First-principles data

Q: What does HSE06 on r2SCAN geometries give for a Ga atom (neighbours O at 1.79, 1.88 and 1.89 Å; nearest metal Zn at 2.99 Å; 1.79 Å from the defect) with the most spin in its sphere at an O vacancy (charge +1; the missing O was bonded to 2 Ga and 2 Zn; nearest metals Ga at 1.8 Å, Zn at 2.0 Å, Zn at 2.3 Å, Ga at 2.4 Å and Ga at 3.6 Å) in amorphous InGaZnO4 (cooled at 3 K/ps) (remark: not checked against measurements; a learned potential made the glass; this method's Ga and In couplings were 30 to 70% too small in two measured radicals; the isotropic part lacks core polarization; this form is never the stable one in HSE06)?
A: The isotropic component of the ⁶⁹Ga hyperfine coupling tensor is 1351 MHz, the principal hyperfine parameter Aii(⁶⁹Ga), smallest by absolute value is 1286 MHz, the ⁶⁹Ga HFC tensor principal value of intermediate magnitude is 1289 MHz and the gallium-69 principal hyperfine parameter A of largest magnitude is 1477 MHz.

Task: estimate the LAK on r2SCAN geometries result for a Ga atom (neighbours O at 1.85, 1.86 and 1.90 Å; nearest metal Ga at 2.87 Å; 1.68 Å from the defect) with the most spin in its sphere at an O vacancy (charge +1; the missing O was bonded to 3 Ga; nearest metals Ga at 1.7 Å, Ga at 2.0 Å, Ga at 2.3 Å, Ga at 3.1 Å and Ga at 3.6 Å) in amorphous Ga2O3 (remark: not checked against measurements; a learned potential made the glass; the isotropic part lacks core polarization; this form is never the stable one in HSE06).
Answer: isotropic component of the ⁶⁹Ga hyperfine coupling tensor 1966 MHz, principal hyperfine parameter Aii(⁶⁹Ga), smallest by absolute value 1895 MHz, ⁶⁹Ga HFC tensor principal value of intermediate magnitude 1900 MHz and gallium-69 principal hyperfine parameter A of largest magnitude 2104 MHz